Computed values

crystal, case, theory, remark, base-10 logarithm of the forward reaction rate constant in s⁻¹ at 200 °C, base-10 logarithm of the forward reaction rate constant in s⁻¹ at 300 °C, base-10 logarithm of the forward reaction rate constant in s⁻¹ at 400 °C
breakdown of Mo(PF₃)₆* into Mo(PF₃)₅* and PF₃* on an Mo(110) surface carrying a preadsorbed H layer of 4.6 atoms per nm², lateral cell area: 1.75 nm², harmonic transition-state theory on RPBE//rev-vdW-DF2, "a ligand is bound by another atom than usual; only an estimate, as no saddle converged; may be too fast, as any rise to the separated fragments isn't counted; the reactant is unbound in this method, so this means little", 6.2, 7.1, 7.8